DFT results

| Compound | Case | Theory | Remark | Result |
|---|---|---|---|---|
| gaseous Al(C5Me5)Me2 | name: dimethyl(pentamethylcyclopentadienyl)aluminium | B2GP-PLYP-D3(BJ)//ωB97X-D3(BJ) | not checked against measurements | IE_v 7.30 eV; adiabatic ionization energy 6.99 eV |
| reaction Ru(dmpd)2(g) + 39/2 O2(g) → Ru(s) + 14 CO2(g) + 11 H2O(g) | dmpd: 2,4-dimethylpentadienyl | CCSD(T) with measured sublimation enthalpies | - | ΔH_298K for the reaction -86.76 eV |